PtAu2O5 [Pmma] was studied in r2SCAN, where its density equals 9.59 g/cm³, its cohesive energy Ec equals 3.58 eV/atom and its DOS at the Fermi level equals 0.194 per eV per atom.
TiSiOF6 [#1] was studied in r2SCAN+rVV10, where its density equals 3.00 g/cm³, its energy relative to competing phases equals 15 meV/atom and its cohesive energy Ec equals 5.47 eV/atom.
Within r2SCAN, TiZr2InN5 [#8] is found to have a density of 5.30 g/cm³, an energy relative to competing phases of 82 meV/atom, a cohesive energy Ec of 6.03 eV/atom and a DOS at the Fermi level of 0.15 per eV per atom.
Within r2SCAN, NbLa2Ba2As5 [#26] is found to have a density of 5.48 g/cm³, an energy relative to competing phases of 28 meV/atom and a cohesive energy Ec of 4.66 eV/atom.
Within r2SCAN+U, V2SiO6 [#4] is found to have a density of 3.91 g/cm³ and an energy relative to competing phases of 53 meV/atom.
SrHfS4 [C2/m] was studied in r2SCAN+rVV10, where its density equals 4.82 g/cm³ and its cohesive energy Ec equals 5.11 eV/atom.
Au36Cs35 [#25] was studied in r2SCAN, where its density equals 6.78 g/cm³, its energy relative to competing phases equals 21 meV/atom, its cohesive energy Ec equals 2.42 eV/atom and its DOS at the Fermi level equals 0.13 per eV per atom.
Within r2SCAN+rVV10, CuBiSb2 [P4/nmm] is found to have a density of 8.04 g/cm³, an energy relative to competing phases of 192 meV/atom, a cohesive energy Ec of 2.88 eV/atom and a DOS at the Fermi level of 0.53 per eV per atom.
Within r2SCAN, Sr3IrO5 [C2/c] is found to have a density of 6.70 g/cm³, an energy relative to competing phases of 30 meV/atom and a cohesive energy Ec of 5.32 eV/atom.
Within r2SCAN, RbB2F7 [#5] is found to have a density of 2.77 g/cm³, an energy relative to competing phases of 8 meV/atom and a cohesive energy Ec of 5.07 eV/atom.
Within r2SCAN, Tl2NiCo3Lu2 [#25] is found to have a density of 11.64 g/cm³, an energy relative to competing phases of 62 meV/atom, a cohesive energy Ec of 4.12 eV/atom and a DOS at the Fermi level of 0.56 per eV per atom.
TaAuO4 [#2] was studied in r2SCAN, where its density equals 9.33 g/cm³, its energy relative to competing phases equals 101 meV/atom and its cohesive energy Ec equals 5.55 eV/atom.
Within PBEsol, Sn3Pd13Ni4 [#123] is found to have a density of 11.34 g/cm³, an energy relative to competing phases of 42 meV/atom and a DOS at the Fermi level of 0.81 per eV per atom.
Within r2SCAN, Ta2VNi6Ga3 [Immm] is found to have a density of 10.70 g/cm³, an energy relative to competing phases of 34 meV/atom, a cohesive energy Ec of 5.10 eV/atom and a DOS at the Fermi level of 0.53 per eV per atom.
Within r2SCAN, ZrSc2O5 [#63] is found to have a density of 4.01 g/cm³, an energy relative to competing phases of 20 meV/atom and a cohesive energy Ec of 7.29 eV/atom.
B2O2S [#2] was studied in r2SCAN, where its density equals 1.92 g/cm³, its energy relative to competing phases equals 22 meV/atom and its cohesive energy Ec equals 6.04 eV/atom.
V2Sc5MgLiN8 [#10] was studied in r2SCAN, where its density equals 4.38 g/cm³, its energy relative to competing phases equals 92 meV/atom and its cohesive energy Ec equals 5.84 eV/atom.
W2Fe4MgBa5KRbO19 [#156] was studied in r2SCAN, where its density equals 5.85 g/cm³, its energy relative to competing phases equals 25 meV/atom and its cohesive energy Ec equals 5.59 eV/atom.
Ni2SiO5 [#187] was studied in r2SCAN+U, where its density equals 5.02 g/cm³ and its energy relative to competing phases equals 224 meV/atom.
CoLi5O4 [#41] was studied in r2SCAN+U, where its density equals 2.77 g/cm³ and its energy relative to competing phases equals 43 meV/atom.
spinel Hf3N4 was studied in r2SCAN, where its density equals 10.63 g/cm³ and its cohesive energy Ec equals 7.32 eV/atom. In the lab, Hf3N4 (cubic (c-Hf3N4), I-43d) shows a density of 13.06 g/cm³.
Within r2SCAN, Sc2InN3 [C2/m] is found to have a density of 5.79 g/cm³, an energy relative to competing phases of 91 meV/atom and a cohesive energy Ec of 5.53 eV/atom.
Within r2SCAN+U, VO2 [#82] is found to have a density of 2.01 g/cm³ and an energy relative to competing phases of 128 meV/atom. Measurements on VO2 (monoclinic, P21/c) find a density of 4.65 g/cm³ (X-ray density).
IrYLaO5 [#4] was studied in r2SCAN+rVV10, where its density equals 8.46 g/cm³, its energy relative to competing phases equals 60 meV/atom, its cohesive energy Ec equals 6.53 eV/atom and its DOS at the Fermi level equals 0.24 per eV per atom.
Within r2SCAN+U, NiV2O6 [P21/c] is found to have a density of 4.56 g/cm³.
PtHf2S5 [P63/mmc] was studied in r2SCAN+rVV10, where its density equals 6.35 g/cm³, its energy relative to competing phases equals 249 meV/atom, its cohesive energy Ec equals 5.59 eV/atom and its DOS at the Fermi level equals 0.25 per eV per atom.
Within r2SCAN+rVV10, wurtzite GeSi [P63mc] is found to have a density of 3.95 g/cm³, an energy relative to competing phases of 27 meV/atom and a cohesive energy Ec of 4.41 eV/atom.
BiGeNbSe6 [#2] was studied in r2SCAN+rVV10, where its density equals 6.01 g/cm³, its energy relative to competing phases equals 36 meV/atom and its cohesive energy Ec equals 3.82 eV/atom.
Within r2SCAN+rVV10, Cu3Ge2Sb5 [#143] is found to have a density of 6.58 g/cm³, an energy relative to competing phases of 144 meV/atom, a cohesive energy Ec of 3.31 eV/atom and a DOS at the Fermi level of 0.37 per eV per atom.
Within r2SCAN, CaAl2ThO6 [Pmn21] is found to have a density of 6.68 g/cm³ and a cohesive energy Ec of 6.78 eV/atom.
ScCa2SbO6 [#14] was studied in r2SCAN, where its density equals 4.68 g/cm³, its energy relative to competing phases equals -54 meV/atom and its cohesive energy Ec equals 5.74 eV/atom.
MnYSiO5 [#15] was studied in r2SCAN, where its density equals 4.63 g/cm³ and its cohesive energy Ec equals 6.32 eV/atom.